Simulation summary

r2SCAN meta-GGA run on single F atom inserted into amorphous Mo2C, in one cell, at the highest saddle of the easiest endless path, with nearby atoms Mo 2.04, Mo 2.12, Mo 2.28, C 2.30, Mo 2.50, Mo 2.58 Å away (remark: a learned potential made the glass) finished: imaginary vibrational frequency of F in the fixed host (lowest of three modes) = 115 cm⁻¹, second-highest of the three vibrational frequencies of F in the frozen host = 331 cm-1, F vib. freq. (highest of 3, fixed host) = 557 cm-1
r2SCAN meta-GGA run on single F atom inserted into amorphous Ti42Si8N50, in one cell, at the highest saddle of the easiest endless path, with nearby atoms Ti 1.97, Ti 2.01, N 2.15, N 2.25 Å away (remark: a learned potential made the glass) finished: imaginary vibrational frequency of F in the fixed host (lowest of three modes) = 190 cm⁻¹, second-highest of the three vibrational frequencies of F in the frozen host = 444 cm-1, F vib. freq. (highest of 3, fixed host) = 537 cm-1
r2SCAN meta-GGA run on single F atom inserted into amorphous TaN, in one cell, at the highest saddle of the easiest endless path, with nearby atoms Ta 2.07, N 2.21, N 2.22, N 2.22, Ta 2.22 Å away (remark: a learned potential made the glass) finished: imaginary vibrational frequency of F in the fixed host (lowest of three modes) = 171 cm⁻¹, second-highest of the three vibrational frequencies of F in the frozen host = 456 cm-1, F vib. freq. (highest of 3, fixed host) = 518 cm-1
rev-vdW-DF2 run on F* on Al/Co-terminated CoAl(110), F at 1.5 at./nm², strongest binding site finished: imaginary vibrational frequency of F in the fixed host (lowest of three modes) = 78 cm⁻¹, F vibrational frequency (second highest of three modes, frozen lattice) = 199 cm-1, frozen-host frequency of the hardest of the three vibrational modes of the fluorine atom = 421 cm-1